First-principles data

Crystal & Symmetry & Case & Method & Calculated band gap [eV] & experiment \\
\hline
Hf4AgZnAl6 & C2/m & +4.5% shear strain between [010] and [100] & PW91 & 0.00 & - \\
ordered Mg$_{0.5}$Zn$_{0.5}$O & P3m1, No. 156 & P3m1 configuration, 25% heteroatomic pairs & HSE06@PBE & 3.07 & Mg0.5Zn0.5O (alloy): band gap 4.5 eV (film, metastable solid solution) \\
Mn6FeNi7 & P4/mmm & -4.5% biaxial strain in the (001) plane, other dimensions held & PBE & 0.00 & - \\
FeNi$_{9}$Pt$_{2}$ & P4/mmm, No. 123 & -1% axial strain in the [001] direction & PBE & 0.00 & - \\
Br$_{6}$GdY & - & 2D sheet & HSE06 & 5.38 & - \\
HfN & P63/mmc & started as NiAs type & r2SCAN+rVV10 & 0.00 & HfN (Fm-3m): band gap 0 eV (a metal, no gap) \\
InSbSeTe$_{2}$ & - & 2D sheet, in the BiSbSeTe$_{2}$ lattice & HSE06 & 0.74 & - \\
layered α-lithium metaaluminate & - & - & GW (G₀W₀@PBE) & 9.69 & - \\
MgO$_{4}$SiZn & Imma, No. 74 & +0.8% (001) biaxial strain & PW91 & 2.88 & - \\
Al$_{3}$CoCu$_{3}$ & Imm2, No. 44 & +0.75% (100) biaxial strain & PBE & 0.00 & - \\
WNb3S7Se & P3m1 & at 3 GPa & GFN1-xTB (tight binding) & 0.00 & - \\
InO$_{3}$Sc & R3c, No. 161 & - & LDA & 2.85 & - \\